Calculated properties

Task: estimate the derived from HSE06, and from the study of a defect (r2SCAN, against HSE06's band edges) result for a vanadium atom occupying a Sc lattice site in lanthanum scandium oxide (La3Sc5O12) (space group Ia-3d).
Answer: distance of the V acceptor transition level from the nearest band edge 0.27 eV